{"compound": "amorphous InGaZnO4", "system": "Ga atom (neighbours O at 1.88, 1.90, 1.95 and 2.01 Å; H at 1.67 Å; nearest metal In at 2.95 Å; 1.67 Å from the defect) at an O vacancy holding two H (charge 0; as two H on metals; the missing O was bonded to 2 In, 1 Ga and 1 Zn; nearest metals Ga at 2.1 Å, In at 2.2 Å, Zn at 2.3 Å, In at 2.5 Å and Zn at 3.2 Å)", "method": "r2SCAN ΔSCF", "remark": "not checked against measurements; a learned potential made the glass", "Ga 2p binding energy relative to the average for gallium in the defect-free film [eV]": 0.07}
{"compound": "Ga₂O₃ with an amorphous structure", "system": "Ga atom (neighbours O at 1.86, 1.88, 1.91, 1.94 and 2.07 Å; nearest metal Ga at 2.80 Å; 2.57 Å from the defect) at interstitial H (charge +1; as a hydroxyl; nearest metals Ga at 2.5 Å, Ga at 2.6 Å, Ga at 2.6 Å, Ga at 3.2 Å and Ga at 3.3 Å)", "method": "HSE06 ΔSCF on r2SCAN geometries", "remark": "not checked against measurements; a learned potential made the glass; without the cell's charged background, about 0.2 eV higher per unit of positive charge", "Ga 2p binding energy relative to the average for gallium in the defect-free film [eV]": 0.13}
{"compound": "SiO₂/GaN system (polar GaN orientations)", "system": "Ga atom (bonded to 4 N at 1.89 to 2.20 Å; 2.0 Å from the defect's centre; 3.2 Å into the GaN from the interface at the N face (000-1) of GaN) at interstitial H (charge +1; 5.2 Å into the GaN from the interface at the N face (000-1) of GaN) in a stack", "method": "r2SCAN ΔSCF on HSE06 geometries", "remark": "atoms' shifts narrowly missed their lab check; one small model of the interface", "Ga 2p core-level shift (CLS) referenced to the same atom in the defect-free cell [eV]": 0.99}